We ran DD-PBE0 on HSE06 geometries on N on O's site in α-quartz GeO2 (P3121) (charge +1, spin 1, about C1 symmetry, nucleus: Ge with 3 O at 1.71 to 1.73 Å and 1 N at 1.93 Å, 1.93 Å from the atom with the most spin) (remark: a lower, rearranged state exists; the isotropic part lacks core polarization) and found that its ⁷³Ge Fermi contact hyperfine interaction is 9.52 MHz and its ⁷³Ge axial hyperfine parameter b (defined by A∥ = a + 2b) is 0.34 MHz. When the V_Ge-F_i complex in zinc-blende GeSi (an ordered alloy, charge -1, spin 1, about Cs symmetry, nucleus: Ge with 3 Si at 2.39 to 2.42 Å, with the most spin, mean of 3 alike) is calculated with DD-PBE0 on HSE06 geometries (remark: the isotropic part lacks core polarization), the ⁷³Ge Fermi contact hyperfine interaction is -103 MHz and the ⁷³Ge axial hyperfine parameter b (defined by A∥ = a + 2b) is -6.36 MHz.